At the SevenNet-0 (machine-learned potential) level, rhombohedral Hg2Cd3Se5 [R3m] shows a volume of 30.3 Å³ per atom.

According to DSH, cyclohexasulfur (sulphur) (at a pressure of 2 GPa) has a calculated smallest direct gap of 3.542 eV.